[PET-OMat-S (machine-learned potential)] Ru₃Ga (space group Fm3̄m, no. 225): GH = 56.46 GPa, polycrystalline Young's modulus (Hill) = 156.7 GPa, second-order elastic constant C11 = 260.0 GPa, second-order elastic constant C12 = 217.9 GPa, second-order elastic constant C44 = 106.6 GPa, Poisson's ratio from the Hill-averaged bulk and shear moduli = 0.387